a CuInP2S6-type monolayer of CuGaP2Se6 in its polar form (the polar form is taken with its dipole pointing up, in an applied vertical field D/ε0, positive upward, atoms held fixed, steps are vacuum above minus below, without the applied field's own drop) was studied in DFT (PBEsol) (remark: not checked against measurements), where its potential step ΔV under a vertical field of 2 V/nm equals 1433.8 mV.